Compound & Symmetry & Case & Functional & Remark & Result & lab value \\
\hline
HfS$_{3}$Sn & Pnma & - & HSE06 hybrid DFT & - & computed direct gap E$_{g}$,dir 1.486 eV & - \\
Bi$_{2}$OSe$_{2}$ & - & sheet & r2SCAN meta-GGA & - & VBM depth below vacuum 5.50 eV & - \\
KO$_{3}$RbSn$_{2}$ & R$\bar{3}$m & - & DFT (PBEsol) & - & Debye temperature Θ$_{D}$ from the average sound velocity 257.5 K & - \\
AlNaSi & P4/nmm & - & DFT-LDA & - & E$_{f}$ -0.11 eV per atom & - \\
zircon-type ScPO4 & I41/amd & (110) surface, 9.4 Å film & r2SCAN meta-GGA & doubtful: it includes the strain energy of another functional's geometry & surface energy γ 1.02 J/m² & - \\
Ni$_{3}$O$_{8}$Zn$_{2}$ & P6$_{3}$mc & neutral $\mathrm{Vac_{Zn}}$ (4-fold site), 26-site supercell, all Δμ = 0 relative to the elemental phases & LAK & doubtful: it includes the strain energy of another functional's geometry & formation energy 5.77 eV & - \\
Nb (001) surface & Im$\bar{3}$m & t$_{film}$ = 4.9 Å & MS2 & - & computed band gap E$_{g}$ 0.00 eV & bulk Nb (Im-3m): band gap 0 eV (a metal, no gap) \\
Ga3AlP4 & P-4m2 & - & DFT-LDA & - & computed maximum gap around the Fermi energy 1.476 eV; computed electronic gap between occupied and empty levels 1.476 eV & - \\
Cd2Be3S4Te & Cm & - & DFT (PBE) & - & mean density of states in a window of roughly ±0.4 eV centred on E$_{F}$ 0.102 states/eV per atom & - \\
chalcopyrite MgN$_{2}$Si & I$\bar{4}$2d & neutral $\mathrm{Vac_{Si}}$, 32-site supercell, all Δμ = 0 relative to the elemental phases & DFT (PBEsol) & - & formation energy 11.84 eV & - \\
CoFeNi & I4mm & - & WC & doubtful: it includes the strain energy of another functional's geometry & E$_{f}$ 0.00 eV per atom & - \\
MoW2N3 & P31c & - & TPSS & - & mean density of states in a window of roughly ±0.4 eV centred on E$_{F}$ 0.551 states/eV per atom & - \\
CSi$_{3}$ (11$\bar{2}$0) surface & P3m1 & t$_{film}$ = 10.1 Å & DFT (PBEsol) & - & mean distance to the closest neighbouring atom 1.999 Å; z$_{max}$ − z$_{min}$ of the slab's atomic positions 9.956 Å; minimum distance between any two atoms 1.826 Å & - \\
CHfZr & Pmn2$_{1}$ & $\mathrm{W_{Hf}}$, 1-in-8 replacement & DFT-LDA & - & mean density of states in a window of roughly ±0.4 eV centred on E$_{F}$ 0.599 states/eV per atom & - \\
Hf3ZrO8 & I-42m & neutral Hf vacancy (site 2 of 2), 24-atom cell, from the pure elements & MACE-MPA-0 (machine-learned potential) & - & formation energy 16.06 eV & - \\
ordered MnSe$_{0.5}$Te$_{0.5}$ (11$\bar{2}$0) surface & R3m & t$_{film}$ = 8.5 Å & r2SCAN meta-GGA & not the ground state & highest spin moment of any atom 4.346 μB & - \\
SSeW & P$\bar{3}$m1 & sheet, 1L nanosheet & PBE+D3(BJ) & doubtful & electron affinity (EA) 3.24 eV & - \\
O$_{6}$Ta$_{2}$Zn (001) surface & C2 & t$_{film}$ = 17.5 Å & DFT (PBE) & - & VBM depth below vacuum 6.00 eV & - \\
ordered Sn$_{0.05}$Ge$_{0.05}$Si$_{0.9}$ & Cm & - & BLYP & doubtful: it includes the strain energy of another functional's geometry & enthalpy of mixing ΔH$_{mix}$ from the Cm end members GeSi$_{9}$ and SnSi$_{9}$ 1.008 meV atom⁻¹ & - \\
rock-salt InTe (110) surface & - & t$_{film}$ = 11.1 Å & DFT (PBE) & - & mean distance to the closest neighbouring atom 3.071 Å; z$_{max}$ − z$_{min}$ of the slab's atomic positions 8.928 Å; minimum distance between any two atoms 3.053 Å & - \\
Cd3SSeTe (010) & Cm, monoclinic & 4.3 Å thick layer & HSE06@PBE & - & computed band gap E$_{g}$ 2.82 eV & - \\
MnBi & P63/mmc & (10-10) surface, 11.2 Å film & DFT (PBEsol) & - & computed band gap E$_{g}$ 0.00 eV & bulk MnBi (low-temperature phase, NiAs type, P63/mmc): band gap 0 eV (metallic, no gap) \\
ordered Sc$_{0.5}$Ga$_{0.5}$N & P3m1 & - & DFT (PBEsol) & - & maximum phonon frequency at Γ (simulation cell) 694.8 cm^-1 & - \\
ordered GaTe$_{0.5}$Se$_{0.5}$ & - & sheet & PBE0@PBE & doubtful & VBM depth below vacuum 5.78 eV & - \\
HgN$_{2}$Si & P3m1 & - & r2SCAN meta-GGA & doubtful & mean density of states in a window of roughly ±0.2 eV centred on E$_{F}$ 0.067 states/eV per atom & - \\
Al$_{4}$N$_{3}$P (11$\bar{2}$0) surface & P3m1 & t$_{film}$ = 8.2 Å & DFT (PBEsol) & - & VBM depth below vacuum 4.50 eV & - \\
cotunnite-type CaF$_{2}$ (001) surface & - & t$_{film}$ = 13.9 Å & PBE0@PBE & - & computed band gap E$_{g}$ 9.19 eV & bulk CaF2 (Fm-3m): band gap 11.6 eV (band edge from absorption shoulder above the 11.2 eV exciton peak, VUV optical spectroscopy) \\
MoSeTe$_{3}$V & P3m1 & $\mathrm{Br_{Te}}$ (site 1 of 3), 1-in-12 replacement & rev-vdW-DF2 & - & substitutional energy -0.20 eV & - \\
ordered Ta$_{1.5}$Nb$_{0.5}$VN$_{3}$ & P3 & - & DFT (PBE) & - & E$_{f}$ -1.11 eV per atom & - \\
LaLu (11$\bar{2}$0) surface & P$\bar{6}$m2 & t$_{film}$ = 10.6 Å & revPBE+D3(BJ) & - & work function φ 2.68 eV & - \\
γ-O$_{3}$W & - & - & HSE06@PBE & - & computed maximum gap around the Fermi energy 3.037 eV; computed electronic gap between occupied and empty levels 3.037 eV & band gap 2.7 eV \\
ordered ZnSn$_{0.5}$Ge$_{0.5}$O$_{3}$ & R3 & - & HSE06@PBE & - & computed maximum gap around the Fermi energy 2.947 eV; computed electronic gap between occupied and empty levels 2.947 eV & - \\